[DFT-r2SCAN] YbAg [Pm-3m], (111) surface, ending in Ag over Yb and, on the other side, ending in Yb over Ag: mean surface energy = 0.90 J/m², mean tensile surface stress averaged over directions = 0.6 N/m
[DFT-r2SCAN] ordered Hf₀.₅Ti₀.₅CuSn₂ [P4mm, No. 99], (001) face, top layer Ti, then Sn and, on the other side, top layer 2 Sn, then Hf: mean surface energy = 0.97 J/m², mean tensile surface stress averaged over directions = 0.6 N/m
[DFT-r2SCAN] Zr₂PdSb₃ [P4̄m2, No. 115], (101) face, top layer a half-occupied layer of Sb, then Sb and Pd and, on the other side, top layer a half-occupied layer of Sb, then Sb and Zr: mean surface energy = 1.15 J/m², mean tensile surface stress averaged over directions = 1.2 N/m
[DFT-r2SCAN] Ca₄Ag₃Bi [R3̄m, No. 166], (101̄1) face, top layer Ag, then Ca and, on the other side, top layer Ca, then Ag: mean surface energy = 0.77 J/m², mean tensile surface stress averaged over directions = 0.3 N/m
[DFT-r2SCAN] Ti₂NbBi [P4/mmm, No. 123], (100) face, top layer 2 Ti, then NbBi and, on the other side, top layer NbBi, then 2 Ti: mean surface energy = 1.78 J/m², mean tensile surface stress averaged over directions = 1.4 N/m
[r2SCAN+U] CaNiH3BP2O10 [C2/c], (11-1) surface, ending in O (out of HO) over O and, on the other side, ending in O over H (out of HO) and BO2: mean surface energy = 0.60 J/m², filled surface states above valence top = 0.17 eV, empty surface states below conduction bottom = 1.50 eV, mean tensile surface stress averaged over directions = 0.6 N/m
[DFT-r2SCAN] beta1-NiZn [P4/mmm, No. 123], (001) face, top layer Ni, then Zn and, on the other side, top layer Zn, then Ni: mean surface energy = 2.17 J/m², mean tensile surface stress averaged over directions = 2.0 N/m
[DFT-r2SCAN] V₆Ni₁₆Si₇ [Fm3̄m, No. 225], (110) face, top layer V₂Ni₈Si₃, then 2 Ni and, on the other side, top layer 2 Ni, then 2 V, 2 Ni and 4 Si: mean surface energy = 2.24 J/m², mean tensile surface stress averaged over directions = 2.5 N/m
[DFT-r2SCAN] ordered SrIn₀.₅Al₁.₅ [Cm, No. 8], (201̄) face, top layer Sr, then Al and Al and, on the other side, top layer Sr, then Al and In: mean surface energy = 0.66 J/m², mean tensile surface stress averaged over directions = 0.8 N/m
[r2SCAN+U] CaGe2VO7 [C2], (001) surface, ending in O over Ge and, on the other side, ending in O over O and CaV: mean surface energy = 1.10 J/m², mean tensile surface stress averaged over directions = 1.6 N/m
[DFT-r2SCAN] Zr₄Pd₂O [Fd3̄m, No. 227], (110) face, top layer Zr₂Pd₀.₅ (out of Zr₂Pd), then ZrO and, on the other side, top layer 0.5 Pd (out of Zr₂Pd), then Zr₃Pd₂O: mean surface energy = 1.88 J/m², mean tensile surface stress averaged over directions = 2.5 N/m
[DFT-r2SCAN] CaAg₄Sb₂ [R3̄m, No. 166], (101̄1) face, top layer Ag, then Ag and, on the other side, top layer Sb, then Ag: mean surface energy = 0.78 J/m², mean tensile surface stress averaged over directions = 0.8 N/m